Calculations on a V_O center in α-BeO (N↑ − N↓ equivalent to 0 μB at q = -2 and 1 μB at q = -3) with DFT (r2SCAN) (remark: a lower electronic state was found; one charge is never the lowest (negative U); such energies were too low in their lab check) yield a vertical photoionization energy (electron release from charge -3) of 2.72 eV and a vertical emission energy if radiative (hole capture at charge -3) of 5.84 eV.
With harmonic transition-state theory on r2SCAN+rVV10//rev-vdW-DF2, we obtain for the reaction TiCpCl3* → TiCpCl2* + Cl* on Si-terminated C54-TiSi2(111) precovered with 7.3 CH3 per nm² (slab cell with a surface area of 1.36 nm²) (remark: the same calculation in rev-vdW-DF2 missed its lab check on clean surfaces' barriers; the barrier may be too high, as the path starts above the reactants' lowest state; the surface itself rearranges; counts from the reactant's rearranged layer; the top may be too high, as its layer is in a higher form than the reactant's; may include a further rebuilding of the surface; may be too fast, as any rise to the separated fragments isn't counted) a log10 of the reaction probability per collision from the gas (300 °C, if the layer doesn't block it) of -8.7.
With PBE0-D3(BJ)/SMD//B3LYP-D4, we obtain for Hf–O bond cleavage in Hf(OH)₃-OHf(OH)₃ (HfO₂ cluster model) by two HF molecules in aqueous solution (with 3 extra waters treated explicitly, 1 mol L⁻¹ preassembled etchant, metal first coordinates the incoming group) (remark: this method missed its lab check; includes the metal's uptake of water; the metal may hold too few waters; forms with a further bridge, which can be much lower, were left out) a Gibbs energy of the second transition state relative to the separated reactants (Hf-F forms, 25 °C) of -94.1 kJ/mol.
Calculations on the gas-phase dissociation Te(NHMe)(NEtMe) → Te(NEtMe) + NHMe with B2GP-PLYP-D3(BJ)//ωB97X-D3(BJ) (remark: not checked against measurements) yield a bond dissociation energy at 0 K of 1.95 eV.
Calculations on the B in-diffusion saddle point at the (110)-oriented Cu surface (B coverage 1.8 × 10¹⁴ cm⁻², lowest-energy adsorption site ↔ lowest-energy subsurface site no deeper than 2.15 Å) with rev-vdW-DF2 (remark: the saddle leads to a state with a displaced host atom) yield a vibrational frequency of B in the fixed host (lower of two modes across the path) of 372 cm⁻¹ and a vibrational frequency of B in the fixed host (higher of two modes across the path) of 528 cm⁻¹.
With PBEsol ΔSCF on r2SCAN+rVV10 geometries, we obtain for an I atom (in H2ISi; bonded to Si) of reacted SiH2I2 (split into H2ISi (on As) and I (on In)) on pristine In₀.₅Ga₀.₅As(110) (at a coverage of 0.69/nm²) (remark: not checked against measurements; the alloy is an ordered stand-in; other products may be lower) a core-level I 3d5/2 binding-energy shift (relative to I bonded to Si in gaseous SiH2I2) of -1.41 eV.
With HSE06 on r2SCAN geometries, we obtain for an H atom (of a hydroxyl; nearest O at 0.968 and 2.56 Å; its O has Zn at 2.01 Å (which has 4 O), Zn at 2.06 Å (4 O), Zn at 2.10 Å (4 O)) at interstitial H (charge +1; as a hydroxyl; nearest metals Zn at 2.6 Å, Zn at 2.6 Å, Zn at 2.7 Å, Zn at 3.1 Å and Ga at 3.4 Å) in amorphous gallium zinc oxide with an atomic Ga:Zn ratio of 1:5 (remark: such values missed their lab check, which had only other elements; a learned potential made the glass; includes a lasting rearrangement of the glass) a quadrupole coupling C_Q of ²H of 0.293 MHz and a field-gradient asymmetry η of 0.01.
With DFT (r2SCAN), we obtain for Ni₂Si (space group Pnma, orthorhombic) (Co₂Si-type phase, lattice parameters b < a < c, shear deformation in the (010)[100] system with relaxation of the other stresses) a strain normal to the plane (at 1.4% shear strain) of 0.0 %, a strain normal to the plane (at 3.5% shear strain) of 0.2 %, a strain normal to the plane (at 7% shear strain) of 0.8 %, a strain normal to the plane (at 10.5% shear strain) of 1.7 %, a strain normal to the plane (at 11.4% shear strain) of 2.0 % and a strain normal to the plane (at 12.2% shear strain) of 2.2 %.
With detailed balance with unit sticking on rev-vdW-DF2, we obtain for cyclo[C(CH₃)(SiH₃)CHCHCHCH] ring on Si-terminated ZrSi₂(021) with lattice constants c < a < b (remark: this method missed its lab check on binding energies) a log10 of the desorption rate constant in s⁻¹ (200 °C) of 5.2, a log10 of the desorption rate constant in s⁻¹ (300 °C) of 7.7 and a log10 of the desorption rate constant in s⁻¹ (400 °C) of 9.5.
With DFT (r2SCAN), we obtain for an additional C atom in a-Ir₄₅Ta₅₅ (single model cell, deepest site, distances to Ta of 2.16, 2.17, 2.17, 2.18, 2.21, 2.22 Å, excluding zero-point vibrations) (remark: not checked against measurements; a learned potential made the glass) a solution energy at the most stable site (per atom, from diamond) of -1.80 eV.
Calculations on tungsten at the Σ7 (321)[-111] symmetric tilt grain boundary in fcc iridium (one impurity atom per 0.83 nm²) with DFT (r2SCAN) (remark: only its sign was checked against measurements) yield a Rice-Wang change in the work of separation per solute atom (negative if embrittling) (solute at its most stable site on either fracture surface) of -0.26 eV and a change in the work of separation per area (solute at its most stable site on either fracture surface) of -0.05 J/m².
With DD-r2SCAN, we obtain for a Ta_Hf-Hᵢ pair in monoclinic HfO₂ (space group P2₁/c, monoclinic) (N↑ − N↓ equivalent to 0 μB at q = 0 and 1 μB at q = -1) a transition level above valence band (0/-1) of 5.40 eV and a transition level below conduction band (0/-1) of 1.18 eV.